First-principles data

NbPd8 (I4/mmm)
functional: DFT-r2SCAN
electron occupation of the 4d subshell per niobium atom: 3.8
Nb 4d-band center vs. E<sub>F</sub> (occupied states): -3.34 eV
electron occupation of the 4d subshell per palladium atom: 9.3
Pd 4d-band center vs. E<sub>F</sub> (occupied states): -2.82 eV

MnCoAs2 (P-3m1)
functional: DFT-r2SCAN
electron occupation of the 4p subshell per arsenic atom: 3.8
As 4p-band center vs. E<sub>F</sub> (occupied states): -3.95 eV

KLi<sub>2</sub>YI<sub>6</sub> (#146)
functional: r2SCAN+rVV10
electron occupation of the 3p subshell per potassium atom: 6.0
mean energy of the filled potassium 3p states measured from the valence band edge: -12.55 eV
electron occupation of the 4d subshell per yttrium atom: 1.7
electron occupation of the 5p subshell per iodine atom: 5.5
mean energy of the filled iodine 5p states measured from the valence band edge: -1.19 eV

TaVRu (#129)
functional: DFT-r2SCAN
electron occupation of the 5d subshell per tantalum atom: 3.9
Ta 5d-band center vs. E<sub>F</sub> (occupied states): -3.03 eV
electron occupation of the 3d subshell per vanadium atom: 3.9
V 3d-band center vs. E<sub>F</sub> (occupied states): -2.08 eV
electron occupation of the 4d subshell per ruthenium atom: 7.3
Ru 4d-band center vs. E<sub>F</sub> (occupied states): -3.41 eV

Sc<sub>2</sub>PtGa<sub>3</sub> (#25)
functional: DFT-r2SCAN
electron occupation of the 4p subshell per gallium atom: 2.4
Ga 4p-band center vs. E<sub>F</sub> (occupied states): -3.37 eV

Bi<sub>14</sub>WO<sub>24</sub> (#1)
functional: DFT-r2SCAN
electron occupation of the 6s subshell per bismuth atom: 1.7
mean energy of the filled bismuth 6s states measured from the valence band edge: -8.00 eV
electron occupation of the 6p subshell per bismuth atom: 1.4
mean energy of the filled bismuth 6p states measured from the valence band edge: -3.21 eV
electron occupation of the 5d subshell per tungsten atom: 3.2
mean energy of the filled tungsten 5d states measured from the valence band edge: -4.54 eV

Zr<sub>3</sub>Co<sub>4</sub>As<sub>4</sub> (#6)
functional: DFT-r2SCAN
electron occupation of the 4d subshell per zirconium atom: 3.2
Zr 4d-band center vs. E<sub>F</sub> (occupied states): -2.94 eV
electron occupation of the 3d subshell per cobalt atom: 7.9
Co 3d-band center vs. E<sub>F</sub> (occupied states): -2.18 eV
electron occupation of the 4s subshell per arsenic atom: 1.5
As 4s-band center vs. E<sub>F</sub> (occupied states): -12.22 eV

Co<sub>2</sub>RhPd (#123)
functional: DFT-r2SCAN
electron occupation of the 3d subshell per cobalt atom: 7.6
Co 3d-band center vs. E<sub>F</sub> (occupied states): -2.94 eV
electron occupation of the 4d subshell per rhodium atom: 8.3
Rh 4d-band center vs. E<sub>F</sub> (occupied states): -3.02 eV
electron occupation of the 4d subshell per palladium atom: 9.3
Pd 4d-band center vs. E<sub>F</sub> (occupied states): -3.40 eV

Ca<sub>2</sub>NiCu<sub>3</sub>Ga<sub>4</sub> (#115)
functional: DFT-r2SCAN
electron occupation of the 4p subshell per gallium atom: 2.7
Ga 4p-band center vs. E<sub>F</sub> (occupied states): -2.68 eV

La<sub>3</sub>RuCu (#12)
functional: DFT-r2SCAN
electron occupation of the 3d subshell per copper atom: 9.7
Cu 3d-band center vs. E<sub>F</sub> (occupied states): -3.07 eV

V<sub>2</sub>Pd<sub>4</sub>Pt<sub>3</sub> (#12)
functional: DFT-r2SCAN
electron occupation of the 3d subshell per vanadium atom: 3.7
V 3d-band center vs. E<sub>F</sub> (occupied states): -2.04 eV
electron occupation of the 4d subshell per palladium atom: 9.2
Pd 4d-band center vs. E<sub>F</sub> (occupied states): -3.20 eV
electron occupation of the 5d subshell per platinum atom: 9.0
Pt 5d-band center vs. E<sub>F</sub> (occupied states): -3.47 eV

KBaFeF6 (P312)
functional: r2SCAN+U
electron occupation of the 2p subshell per fluorine atom: 5.8
mean energy of the filled fluorine 2p states measured from the valence band edge: -1.69 eV